r2SCAN predicts that Be2Sn2P3As (space group C2) (+2.4% biaxial strain in the (001) plane, other dimensions held) (remark: doubtful) has a static relative permittivity of 12.5.

r2SCAN predicts that BeZn3Te4 (space group P-4m2, no. 115) (-2.4% biaxial strain in the (100) plane) has a static relative permittivity of 9.7.

r2SCAN gives GaAl3P3As (space group Pmm2, no. 25) a static relative permittivity of 10.2.

SOGGA gives CdSiN2 (space group I-42d, no. 122) (+1.2% biaxial strain in the (001) plane) a static relative permittivity of 11.6.